Computed values

We ran GFN1-xTB (tight binding) on 4H-silicon carbide (relaxed from P63mc polymorph 1) and found that its energy per atom referenced to the R3m structure is 5.70 meV per atom.